Within HSE06 ΔSCF on r²SCAN+rVV10 geometries, a surface Zn atom (bonded to 4 O, and to F of the adsorbate; 1.1 Å below the adsorbate-free surface's top heavy atom) beside reacted ClF3 (split into ClF2 (on O and Zn) and F (on Zn)) on hydroxylated wurtzite ZnO(0001) (5.6 bridging OH/nm²) (adsorption density 0.92 nm⁻²) (remark: its lab check passed, but had no case like this; the slab has an unscreened polarization field; the slab's own field lowers the top's lines by roughly 0.2 eV against the substrate's; its calibration, in a metal, may not carry over; other products may be lower) is found to have a Zn 2p3/2 core-level binding energy (CLBE, from the surface's pre-adsorption vacuum level, aligned to one measured peak) of 1024.33 eV.